PBE0-D3(BJ)//ωB97X-D3(BJ) run on gas-phase ion-pair formation e⁻ + Ru(Me-amd)(CO) → Ru(CO)⁺ + Me-amd⁻ + e⁻, Me-amd: N,N'-dimethylacetamidinato (remark: not checked against measurements) finished: thermochemical threshold Eth(0 K) = 9.38 eV